ε-GaTe / r2SCAN+rVV10 / occupied Te 5p band centre relative to the VBM: -3.16 eV
rhombohedral CsScTeSe [R3m, no. 160] / r2SCAN+rVV10 / occupied Te 5p band centre relative to the VBM: -1.85 eV / Se 4p orbital occupancy per atom: 5.0 / occupied Se 4p band centre relative to the VBM: -2.54 eV
monoclinic RbTlTe5 [Cm, no. 8] / r2SCAN+rVV10 / occupied Te 5s band centre relative to the VBM: -11.17 eV / Te 5p orbital occupancy per atom: 4.2 / occupied Te 5p band centre relative to the VBM: -2.71 eV
rhombohedral Na3Tl3HgCl8 [R-3m, no. 166] / r2SCAN+rVV10 / occupied Cl 3p band centre relative to the VBM: -1.80 eV
Na2TlRhCl6 [R3] / r2SCAN+rVV10 / occupied Cl 3p band centre relative to the VBM: -2.58 eV
triclinic AgAlBr2Cl2 [P1, no. 1] / r2SCAN+rVV10 / occupied Cl 3p band centre relative to the VBM: -2.60 eV
monoclinic Rb3GaSe3 [C2/m, no. 12] / r2SCAN+rVV10 / occupied Se 4p band centre relative to the VBM: -1.03 eV
monoclinic Na3Tl3CrBr8 [C2/m, no. 12] / r2SCAN+U+rVV10 / occupied Br 4p band centre relative to the VBM: -2.77 eV
cubic Rb2PbCl6 [Fm-3m, no. 225] / r2SCAN+rVV10 / occupied Cl 3p band centre relative to the VBM: -1.12 eV
triclinic HgGa2Se3S [P1, no. 1] / r2SCAN+rVV10 / occupied Se 4p band centre relative to the VBM: -2.23 eV / S 3p orbital occupancy per atom: 4.7 / occupied S 3p band centre relative to the VBM: -2.59 eV
monoclinic Cs2NbSe2S [C2/m, no. 12] / r2SCAN+rVV10 / occupied S 3p band centre relative to the VBM: -3.43 eV
rhombohedral Cs3NaCe3Te8 [R-3m, no. 166] / r2SCAN+rVV10 / occupied Te 5s band centre relative to the VBM: -9.92 eV / Te 5p orbital occupancy per atom: 4.6 / occupied Te 5p band centre relative to the VBM: -1.41 eV
triclinic BiAuS2 [P1, no. 1] / r2SCAN+rVV10 / occupied S 3p band centre relative to the VBM: -3.02 eV
RbPbGaSe3 [Cmcm] / r2SCAN+rVV10 / occupied Ga 4s band centre relative to the VBM: -7.29 eV / Ga 4p orbital occupancy per atom: 1.7 / Se 4p orbital occupancy per atom: 4.7 / occupied Se 4p band centre relative to the VBM: -2.38 eV
rhombohedral RaThAs2 [R-3m, no. 166] / r2SCAN+rVV10 / occupied As 4p band centre relative to the VBM: -1.25 eV
monoclinic Rb2Tl2Se2S [C2/m, no. 12] / r2SCAN+rVV10 / occupied Se 4p band centre relative to the VBM: -2.09 eV / S 3p orbital occupancy per atom: 4.8 / occupied S 3p band centre relative to the VBM: -2.04 eV
rhombohedral RbNa2SbBr6 [R3, no. 146] / r2SCAN+rVV10 / occupied Br 4p band centre relative to the VBM: -1.58 eV
tetragonal Li2BaSnSe4 [I-42m, no. 121] / r2SCAN+rVV10 / occupied Se 4p band centre relative to the VBM: -1.67 eV
tetragonal Cs3PaTe8 [I-42m, no. 121] / r2SCAN+rVV10 / occupied Te 5s band centre relative to the VBM: -10.72 eV / Te 5p orbital occupancy per atom: 4.3 / occupied Te 5p band centre relative to the VBM: -2.19 eV
cubic Cs2MgSnBr6 [Fm-3m, no. 225] / r2SCAN+rVV10 / occupied Br 4p band centre relative to the VBM: -2.13 eV
monoclinic SnSeS [C2/m, no. 12] / r2SCAN+rVV10 / occupied S 3p band centre relative to the VBM: -2.29 eV
orthorhombic In4IBr3 [Cmmm, no. 65] / r2SCAN+rVV10 / occupied Br 4p band centre relative to the VBM: -3.40 eV
rhombohedral ZnAlPS [R3m, no. 160] / r²SCAN / occupied S 3p band centre relative to the VBM: -3.15 eV
monoclinic CdGe5Br12 [C2/m, no. 12] / r2SCAN+rVV10 / occupied Br 4p band centre relative to the VBM: -2.34 eV